Calculated properties

At the DFT-r2SCAN level, a near-interfacial (V_O + 2 H) defect in the a-Al2O3/bixbyite In2O3(001) heterostructure (a-Al2O3 side of interface 1, d = 5.2 Å) (remark: one site in one model; a nearby site is lower; a lower state of another sort isn't counted; a lower structure may be missing; not checked against measurements) shows a binding energy (positive if bound) relative to 2 separate atoms of interstitial H 4.9 Å into the amorphous Al2O3 (Fermi level at the CBM of bixbyite In2O3) of 1.41 eV.